{"compound": "MgO", "space_group": "Fm-3m", "system": "Cu on Mg's site, in its lowest form at each charge", "method": "HSE06", "remark": "not checked against measurements", "relaxation volume (charge -1, Fermi level at the valence band top) [Å³]": 4.7, "relaxation volume (charge -1, Fermi level at the conduction band bottom) [Å³]": -5.6, "slope of the formation energy with tensile biaxial strain in the (001) plane (charge -1, Fermi level at the valence band top) [meV/%]": -67, "slope of the formation energy with tensile strain under uniaxial stress along [110] (charge -1, Fermi level at the valence band top) [meV/%]": -32}
{"compound": "β-SiC", "system": "He interstitial (Heᵢ), in the lowest-lying minimum on its diffusion path", "method": "HSE06", "remark": "not checked against measurements", "relaxation volume (charge 0) [Å³]": 3.8}
{"compound": "monoclinic HfO₂", "system": "Co interstitial (Coᵢ), lowest-energy configuration for each charge state", "method": "HSE06", "remark": "not checked against measurements", "relaxation volume (charge +2, Fermi level at the valence band top) [Å³]": 5.7, "relaxation volume (charge +2, Fermi level at the conduction band bottom) [Å³]": 5.8}
{"compound": "Cu", "space_group": "Fm3̄m, cubic", "system": "O interstitial (Oᵢ)", "method": "r²SCAN", "relaxation volume (216-site supercell) [Å³]": 11.9, "distance from the defect atom to the nearest Cu atom [Å]": 1.96, "Bader charge of the O defect atom [e]": -1.17}
{"compound": "α-Co", "system": "vacancy (VCo), in the lowest-lying minimum on its diffusion path", "method": "RPBE", "remark": "this method missed its lab check", "relaxation volume [Å³]": -3.1}
{"compound": "diamond cubic Si", "space_group": "Fd3̄m, cubic", "system": "As interstitial (Asᵢ), in the lowest-lying minimum on its diffusion path", "method": "DD-r2SCAN", "remark": "the same calculation in r2SCAN missed its lab check", "relaxation volume (charge -1, Fermi level at the valence band top) [Å³]": 18.4, "relaxation volume (charge -1, Fermi level at the conduction band bottom) [Å³]": 21.1}
{"compound": "hexagonal La₂O₃", "system": "Y-on-La substitution adjacent to the La vacancy (YLa–VLa), in the lowest-lying minimum on its diffusion path", "method": "PBEsol", "remark": "a rival form or path lies close; not checked against measurements", "relaxation volume (charge -3, Fermi level at the valence band top) [Å³]": 3.6, "relaxation volume (charge -3, Fermi level at the conduction band bottom) [Å³]": 2.6}
{"compound": "alpha-Al₂O₃", "system": "Mg-on-Al substitution adjacent to the O vacancy (MgAl–VO), lowest-energy configuration for each charge state", "method": "DD-r2SCAN", "remark": "not checked against measurements", "relaxation volume (charge -1, Fermi level at the valence band top) [Å³]": 2.9, "relaxation volume (charge -1, Fermi level at the conduction band bottom) [Å³]": -5.1, "slope of the formation energy with tensile biaxial strain in the (001) plane (charge -1, Fermi level at the valence band top) [meV/%]": -171, "slope of the formation energy with tensile strain under uniaxial stress along [100] (charge -1, Fermi level at the valence band top, minimum over orientations) [meV/%]": -70, "slope of the formation energy with tensile strain under uniaxial stress along [100] (charge -1, Fermi level at the valence band top, maximum over orientations) [meV/%]": -54}
{"compound": "monoclinic ZrO2", "space_group": "P21/c", "system": "vacancy of O, in its lowest form at each charge", "method": "r²SCAN", "remark": "not checked against measurements", "relaxation volume (charge +2, Fermi level at the valence band top) [Å³]": -0.3, "relaxation volume (charge +2, Fermi level at the conduction band bottom) [Å³]": 0.0, "slope of the formation energy with tensile biaxial strain in the (001) plane (charge +2, Fermi level at the valence band top) [meV/%]": 44, "slope of the formation energy with tensile strain under uniaxial stress along [100] (charge +2, Fermi level at the valence band top) [meV/%]": 45}
{"compound": "InGaZnO₄", "space_group": "P2/m, monoclinic", "system": "F interstitial adjacent to the H interstitial (Fᵢ–Hᵢ), cation-ordered cell, minimum-energy defect configuration for every charge state", "method": "r²SCAN", "remark": "not checked against measurements", "relaxation volume (charge 0) [Å³]": 12.4, "slope of the formation energy with tensile biaxial strain in the (001) plane (charge 0) [meV/%]": -240, "slope of the formation energy with tensile strain under uniaxial stress along [100] (charge 0) [meV/%]": -70}
{"compound": "β-Si₃N₄", "system": "Ti interstitial (Tiᵢ), lowest-energy configuration for each charge state", "method": "HSE06", "remark": "not checked against measurements", "relaxation volume (charge +1, Fermi level at the valence band top) [Å³]": 2.8, "relaxation volume (charge +1, Fermi level at the conduction band bottom) [Å³]": 5.0}
{"compound": "CuAl2", "space_group": "I4/mcm", "system": "Al on Cu's site paired with interstitial Cu, lowest such form found", "method": "r²SCAN", "relaxation volume (96-site supercell) [Å³]": 23.7}
{"compound": "tetragonal Al3Hf", "space_group": "I4/mmm, no. 139", "system": "Cl atom occupying an Al lattice site, the 4d Al site, D022 structure", "method": "r²SCAN", "relaxation volume (256-site supercell) [Å³]": 3.2, "distance from the defect atom to the nearest Hf atom [Å]": 2.87}
{"compound": "argutite (GeO₂)", "system": "F-on-O substitution adjacent to the O vacancy (FO–VO), lowest-energy configuration for each charge state", "method": "r²SCAN", "remark": "not checked against measurements", "relaxation volume (charge +1, Fermi level at the valence band top) [Å³]": 3.9, "relaxation volume (charge +1, Fermi level at the conduction band bottom) [Å³]": 12.2, "slope of the formation energy with tensile biaxial strain in the (001) plane (charge +1, Fermi level at the valence band top) [meV/%]": -191, "slope of the formation energy with tensile strain under uniaxial stress along [100] (charge +1, Fermi level at the valence band top) [meV/%]": -51}
{"compound": "rocksalt ZrN", "system": "In-on-Zr substitution (InZr)", "method": "PBEsol", "remark": "not checked against measurements", "relaxation volume [Å³]": 2.0, "slope of the formation energy with tensile biaxial strain in the (001) plane [meV/%]": -54, "slope of the formation energy with tensile strain under uniaxial stress along [100] [meV/%]": -23}
{"compound": "quartz (SiO₂)", "space_group": "P3₂21, trigonal", "system": "Re-on-Si substitution (ReSi), lowest-energy configuration for each charge state", "method": "DD-r2SCAN", "remark": "not checked against measurements", "relaxation volume (charge +1, Fermi level at the valence band top) [Å³]": 5.3, "relaxation volume (charge +1, Fermi level at the conduction band bottom) [Å³]": 26.0}